DFT results

Crystal	Symmetry	Theory	Colour parameter L*	a*	CIE 1976 b* coordinate	CIELAB chroma C*
orthorhombic strontium platinum silicide (Sr4Pt3Si)	Pmm2	r2SCAN	72	-2	1	3